{"formula": "orthorhombic LiKI₂", "sg": "Cmcm", "xc": "r2SCAN+SOC", "VB spin splitting [meV]": 0.00, "α (VB spin splitting) [eV Å]": 0.00, "spin splitting ΔCB [meV]": 0.00, "linear spin-splitting coefficient of the conduction band [eV Å]": 0.00}
{"formula": "orthorhombic magnesium dititanate", "sg": "Cmc2₁", "xc": "r²SCAN", "second-order elastic constant C44 [GPa]": 74.3, "second-order elastic constant C55 [GPa]": 103, "second-order elastic constant C66 [GPa]": 45.6}
{"formula": "orthorhombic WVB₂", "sg": "Pmc2₁", "xc": "r²SCAN", "unscreened Drude ħω_p [eV]": 5.44, "lowest bare plasma energy over all polarisations [eV]": 4.93, "plasmonic FOM (−Re ε/Im ε) at 633 nm": 0.04, "opaque-surface solar absorptance α_sol [%]": 39, "luminous transmittance T_lum for a 10 nm thin film [%]": 24, "hyperbolic window width [eV]": 0.00}
{"formula": "monoclinic Au₄Ca₃P₂", "sg": "C2/m", "xc": "r²SCAN", "Ca-3d N(EF) per eV per Ca atom": 0.13, "Au-5d N(EF) per eV per Au atom": 0.053, "P-3p N(EF) per eV per P atom": 0.20}
{"formula": "orthorhombic Sr₇Ge₆", "sg": "Pnma", "xc": "r²SCAN", "second-order elastic constant C11 [GPa]": 58.3, "second-order elastic constant C12 [GPa]": 18.7, "second-order elastic constant C13 [GPa]": 25.3, "second-order elastic constant C22 [GPa]": 68.5, "second-order elastic constant C23 [GPa]": 25.1, "second-order elastic constant C33 [GPa]": 68.3}
{"formula": "monoclinic La₆PTe₅", "sg": "C2/m", "xc": "r2SCAN+rVV10", "cell volume per atom [Å³/atom]": 32.7}
{"formula": "monoclinic AgYBaS₃", "sg": "P2₁/m", "xc": "r2SCAN+rVV10", "effective electron mass in the b direction [mₑ]": 0.33, "electron effective mass along a direction 5° from [100] [mₑ]": 0.40, "electron effective mass in a direction tilted 5 degrees from the perpendicular to the ab plane [mₑ]": 2.2}
{"formula": "Cu2ZrSe3", "sg": "C2/m", "xc": "r2SCAN shifted to the HSE06 gap", "index of refraction for b-polarized light (589 nm)": 3.50, "n (λ = 589 nm, E at 4° to a)": 3.53, "index of refraction at 589 nm almost perpendicular to the ab-plane": 3.85}
{"formula": "rhombohedral Ti₃La₄O₁₂", "sg": "R3̄", "xc": "r²SCAN", "me* [mₑ]": 3.40}
{"formula": "monoclinic VSbSe", "sg": "C2/m", "xc": "r2SCAN+rVV10", "magnitude of the V spin magnetic moment with spin-orbit coupling [μ_B]": 1.49}
{"formula": "orthorhombic AlAu₂Cu₄", "sg": "Cmmm", "xc": "r²SCAN", "second-order elastic constant C11 [GPa]": 191, "second-order elastic constant C12 [GPa]": 119, "second-order elastic constant C13 [GPa]": 129, "second-order elastic constant C22 [GPa]": 223, "second-order elastic constant C23 [GPa]": 111, "second-order elastic constant C33 [GPa]": 140}
{"formula": "NaCeP2O7", "sg": "Pnma", "xc": "r2SCAN+U", "computed Eg [eV]": 1.94}
{"formula": "tetragonal AcNaSe₂", "sg": "I4₁/amd", "xc": "r2SCAN+rVV10 shifted to the HSE06 gap", "direct-transition absorption onset at α = 1 × 10⁴ cm⁻¹ [eV]": 3.40, "computed energy difference ΔE (absorption onset minus band gap) [eV]": 0.35, "direct-transition absorption onset at α = 10 × 10⁴ cm⁻¹ [eV]": 3.63, "direct contribution to the absorption coefficient at 589 nm [per μm]": 0.00, "ideal solar cell efficiency for a 0.5 μm thick absorber with direct absorption only [%]": 1.7}
{"formula": "Nb12GaSn3", "sg": "Pmmm", "xc": "r²SCAN", "ρλ along the worst axis [×10⁻¹⁶ Ω m²]": 12.6}
{"formula": "tetragonal Pd₂Fe", "sg": "I4/mmm", "xc": "r²SCAN", "L*": 82, "CIELAB red-green coordinate a*": -1, "CIE 1976 b* coordinate": 0.00, "metric chroma C*ab": 1}
{"formula": "tetragonal Zn₂Au₄YCa", "sg": "P4/mmm", "xc": "r²SCAN", "Ca-3d N(EF) per eV per Ca atom": 0.42, "Y-4d N(EF) per eV per Y atom": 0.85, "Au-5d N(EF) per eV per Au atom": 0.056, "Zn-3d N(EF) per eV per Zn atom": 0.004}